Relaxed structures from a DFT study of the reaction O-WCl5* + H → O-WCl4* + HCl (ligand's removal by a hydrogen atom; following O-H* + WCl6 → O-WCl5* + HCl; the grafted W is bonded to one O of the surface) on α-cristobalite SiO2(101) with 4.9 single silanols per nm²

They can include metastable forms, forms that only their symmetry keeps from distorting, and reference structures, such as a clean host or a free molecule. Many lattices were held, and may come from another functional. Learned potentials proposed many of the starting structures, and made any amorphous part.

A slab (4 Cl, 15 H, 64 O, 32 Si and 1 W atoms, net moment 1 μB), relaxed in r2SCAN+rVV10 with the first 40 atoms held:
116
Lattice="12.8567 0 0 -2.0524 12.6918 0 0 0 27.5" pbc="T T F"
H 7.08 2.814 6
H 3.353 5.987 6
H -0.375 9.16 6
H 8.755 12.333 6
H 1.73 0.184 6.474
H 10.859 3.357 6.474
H 7.132 6.53 6.474
H 3.405 9.703 6.474
O 5.86 1.102 7.332
O 2.133 4.275 7.332
O 11.262 7.448 7.332
O 7.535 10.621 7.332
Si 6.589 2.542 7.355
Si 2.862 5.715 7.355
Si -0.866 8.888 7.355
Si 8.264 12.061 7.355
Si 2.254 0.295 7.843
O 9.267 0.518 7.773
Si 11.383 3.467 7.843
O 5.539 3.691 7.773
Si 7.656 6.64 7.843
O 1.812 6.864 7.773
Si 3.929 9.813 7.843
O 10.941 10.037 7.773
O 0 2.816 7.898
O 9.129 5.989 7.898
O 5.402 9.162 7.898
O 1.675 12.335 7.898
Si 5.232 0.017 8.345
O 2.383 1.84 8.29
Si 1.505 3.19 8.345
O 11.512 5.013 8.29
Si 10.634 6.363 8.345
O 7.785 8.186 8.29
Si 6.907 9.536 8.345
O 4.058 11.358 8.29
O 7.806 2.577 8.414
O 4.078 5.75 8.414
O 0.351 8.923 8.414
O 9.481 12.096 8.414
Si 1.648 8.063 8.848
Si 10.776 11.24 8.843
Si 9.108 1.718 8.856
O 10.409 2.676 8.864
Si 5.378 4.893 8.857
O 6.681 5.847 8.865
O 2.95 9.022 8.87
O -0.769 12.186 8.869
O 5.253 0.638 9.841
O 1.537 3.837 9.819
O 10.651 7.006 9.825
O 6.956 10.154 9.831
O 1.421 7.483 10.339
O 10.537 10.668 10.332
O 8.94 1.133 10.353
O 5.182 4.333 10.361
O 0.151 2.11 11.223
Si 4.648 0.393 11.313
Si 0.891 3.551 11.264
O 9.261 5.315 11.263
Si 10.02 6.745 11.286
O 5.497 8.495 11.262
Si 6.317 9.892 11.285
O 1.816 11.652 11.288
O -0.157 4.723 11.624
O 5.305 11.11 11.608
O 3.615 1.568 11.697
O 8.994 7.935 11.654
Si 11.068 10.842 11.844
Si 9.448 1.336 11.881
Si 5.697 4.518 11.89
Si 1.953 7.611 11.86
O -0.314 10.169 11.947
O 3.434 7.006 11.999
O 10.927 0.72 12.104
O 7.17 3.89 12.07
O 9.556 2.898 12.262
O 5.805 6.073 12.316
O 2.069 9.184 12.284
Si 1.208 10.531 12.255
O -1.596 12.391 12.263
O 5.818 0.376 12.426
Si 12.474 1.083 12.367
O 2.066 3.587 12.37
Si 8.707 4.269 12.379
O 11.213 6.768 12.378
Si 4.95 7.441 12.372
O 7.465 9.888 12.417
O 8.41 0.547 12.838
Si 3.379 2.747 12.794
Si -0.365 5.861 12.762
O 0.941 6.82 12.834
Si 8.806 9.063 12.811
O 10.063 10.082 12.836
Si 5.107 12.216 12.768
O 4.671 3.714 12.851
O -0.163 1.769 13.828
O 1.308 11.193 13.791
O 8.83 4.919 13.859
O 5.108 8.059 13.861
H 4.995 9.006 14.014
O 4.914 11.371 14.142
H 0.739 1.743 14.183
O 2.972 2.133 14.24
H 9.719 5.063 14.211
O -0.725 5.169 14.187
H -0.391 4.279 14.349
O 8.715 8.428 14.289
H 8.051 7.751 14.453
H 3.617 1.653 14.781
H 4.489 11.804 14.896
Cl -0.409 9.297 15.334
W 1.096 11.006 15.57
Cl 4.705 0.073 16.003
Cl -0.458 12.246 16.621
Cl 2.462 9.651 16.73

A slab (4 Cl, 15 H, 64 O, 32 Si and 1 W atoms, net moment 1 μB), relaxed in r2SCAN+rVV10 with the first 40 atoms held:
116
Lattice="12.8567 0 0 -2.0524 12.6918 0 0 0 27.5" pbc="T T F"
H 7.08 2.814 6
H 3.353 5.987 6
H -0.375 9.16 6
H 8.755 12.333 6
H 1.73 0.184 6.474
H 10.859 3.357 6.474
H 7.132 6.53 6.474
H 3.405 9.703 6.474
O 5.86 1.102 7.332
O 2.133 4.275 7.332
O 11.262 7.448 7.332
O 7.535 10.621 7.332
Si 6.589 2.542 7.355
Si 2.862 5.715 7.355
Si -0.866 8.888 7.355
Si 8.264 12.061 7.355
Si 2.254 0.295 7.843
O 9.267 0.518 7.773
Si 11.383 3.467 7.843
O 5.539 3.691 7.773
Si 7.656 6.64 7.843
O 1.812 6.864 7.773
Si 3.929 9.813 7.843
O 10.941 10.037 7.773
O 0 2.816 7.898
O 9.129 5.989 7.898
O 5.402 9.162 7.898
O 1.675 12.335 7.898
Si 5.232 0.017 8.345
O 2.383 1.84 8.29
Si 1.505 3.19 8.345
O 11.512 5.013 8.29
Si 10.634 6.363 8.345
O 7.785 8.186 8.29
Si 6.907 9.536 8.345
O 4.058 11.358 8.29
O 7.806 2.577 8.414
O 4.078 5.75 8.414
O 0.351 8.923 8.414
O 9.481 12.096 8.414
Si 9.106 1.719 8.849
Si 1.649 8.062 8.846
Si 10.777 11.24 8.844
O 10.409 2.674 8.865
Si 5.38 4.893 8.85
O 6.68 5.85 8.864
O 2.948 9.024 8.87
O -0.769 12.187 8.868
O 5.252 0.629 9.843
O 1.55 3.827 9.826
O 10.655 7.015 9.822
O 6.929 10.166 9.832
O 8.913 1.128 10.338
O 5.203 4.305 10.343
O 1.442 7.45 10.326
O 10.55 10.664 10.333
Si 4.663 0.432 11.329
O 0.175 2.128 11.255
Si 0.926 3.561 11.287
O 9.287 5.32 11.262
Si 10.036 6.753 11.289
O 5.499 8.519 11.28
Si 6.31 9.919 11.302
O 1.806 11.709 11.37
O -0.116 4.742 11.639
O 3.655 1.634 11.686
O 9.007 7.937 11.666
O 5.308 11.133 11.668
Si 9.482 1.33 11.841
Si 1.98 7.613 11.841
Si 11.093 10.838 11.842
Si 5.755 4.525 11.852
O -0.291 10.158 11.949
O 10.952 0.68 11.987
O 7.215 3.869 12.04
O 3.454 6.993 12.016
O 9.619 2.892 12.217
O 5.888 6.094 12.209
O 2.119 9.198 12.189
Si 12.478 1.066 12.348
Si 1.231 10.524 12.273
O -1.57 12.386 12.26
O 5.845 0.43 12.426
O 2.099 3.607 12.398
Si 8.751 4.249 12.361
O 11.23 6.778 12.379
Si 4.98 7.419 12.355
O 7.489 9.918 12.407
O 8.468 0.565 12.84
Si 3.438 2.799 12.801
O 4.718 3.782 12.844
Si -0.338 5.886 12.767
O 0.955 6.864 12.833
Si 8.819 9.08 12.808
O 10.094 10.077 12.843
Si 5.127 12.282 12.799
O -0.241 1.739 13.82
O 8.866 4.868 13.854
O 5.181 7.992 13.857
O 1.314 11.033 13.863
H 9.752 5.023 14.207
O -0.691 5.205 14.199
O 3.143 2.182 14.269
H 4.437 8.395 14.324
O 8.698 8.468 14.297
O 4.839 11.657 14.267
H 0.381 1.326 14.433
H -0.302 4.345 14.394
H 7.974 7.859 14.472
H 5.579 11.276 14.747
H 3.872 1.844 14.794
Cl 2.4 8.729 15.488
W 0.969 10.578 15.576
Cl -0.508 12.351 15.891
Cl -0.717 9.161 15.989
Cl 2.227 11.402 17.254

A slab (4 Cl, 15 H, 64 O, 32 Si and 1 W atoms, net moment 1 μB), relaxed in r2SCAN+rVV10 with the first 40 atoms held:
116
Lattice="12.8567 0 0 -2.0524 12.6918 0 0 0 27.5" pbc="T T F"
H 7.08 2.814 6
H 3.353 5.987 6
H -0.375 9.16 6
H 8.755 12.333 6
H 1.73 0.184 6.474
H 10.859 3.357 6.474
H 7.132 6.53 6.474
H 3.405 9.703 6.474
O 5.86 1.102 7.332
O 2.133 4.275 7.332
O 11.262 7.448 7.332
O 7.535 10.621 7.332
Si 6.589 2.542 7.355
Si 2.862 5.715 7.355
Si -0.866 8.888 7.355
Si 8.264 12.061 7.355
Si 2.254 0.295 7.843
O 9.267 0.518 7.773
Si 11.383 3.467 7.843
O 5.539 3.691 7.773
Si 7.656 6.64 7.843
O 1.812 6.864 7.773
Si 3.929 9.813 7.843
O 10.941 10.037 7.773
O 0 2.816 7.898
O 9.129 5.989 7.898
O 5.402 9.162 7.898
O 1.675 12.335 7.898
Si 5.232 0.017 8.345
O 2.383 1.84 8.29
Si 1.505 3.19 8.345
O 11.512 5.013 8.29
Si 10.634 6.363 8.345
O 7.785 8.186 8.29
Si 6.907 9.536 8.345
O 4.058 11.358 8.29
O 7.806 2.577 8.414
O 4.078 5.75 8.414
O 0.351 8.923 8.414
O 9.481 12.096 8.414
Si 9.106 1.719 8.848
Si 5.38 4.893 8.85
Si 1.649 8.062 8.847
Si 10.776 11.24 8.844
O 10.409 2.674 8.865
O 6.68 5.85 8.864
O 2.948 9.025 8.869
O -0.769 12.186 8.869
O 5.253 0.625 9.845
O 1.554 3.826 9.827
O 10.653 7.014 9.823
O 6.929 10.166 9.831
O 8.91 1.129 10.336
O 5.204 4.303 10.342
O 1.448 7.457 10.332
O 10.543 10.662 10.332
Si 4.661 0.438 11.33
O 0.155 2.143 11.252
Si 0.923 3.567 11.287
O 9.275 5.332 11.27
Si 10.031 6.762 11.291
O 5.486 8.534 11.288
Si 6.304 9.931 11.299
O 1.799 11.718 11.381
O -0.106 4.761 11.632
O 3.657 1.647 11.674
O 9.007 7.953 11.662
O 5.306 11.151 11.656
Si 9.479 1.336 11.838
Si 1.981 7.624 11.849
Si 11.087 10.842 11.839
Si 5.752 4.527 11.852
O -0.299 10.16 11.943
O 10.946 0.681 11.988
O 3.454 7.005 12.033
O 7.209 3.87 12.051
O 9.619 2.899 12.206
O 5.89 6.099 12.196
O 2.115 9.209 12.2
O -1.575 12.394 12.243
Si 12.472 1.071 12.343
Si 1.22 10.532 12.278
O 5.841 0.437 12.431
O 2.089 3.596 12.406
Si 8.747 4.253 12.365
O 11.227 6.785 12.38
Si 4.985 7.422 12.358
O 7.481 9.932 12.406
O 8.462 0.579 12.84
Si 3.437 2.799 12.802
O 4.708 3.796 12.846
Si -0.339 5.897 12.766
O 0.95 6.881 12.841
Si 8.81 9.091 12.807
O 10.088 10.085 12.845
Si 5.126 12.291 12.796
O -0.236 1.745 13.813
O 8.865 4.857 13.862
O 5.211 7.966 13.87
O 1.28 11.035 13.871
H 9.751 5.021 14.212
O -0.693 5.206 14.192
O 3.172 2.158 14.266
H 4.499 8.447 14.312
O 8.673 8.474 14.292
O 4.847 11.649 14.259
H 0.344 1.298 14.443
H -0.296 4.35 14.386
H 7.9 7.929 14.474
H 5.581 11.233 14.718
H 3.929 1.93 14.811
Cl 2.544 8.891 15.587
W 0.884 10.539 15.561
Cl -0.852 12.081 15.756
Cl -0.617 8.912 15.915
Cl 1.926 11.552 17.282
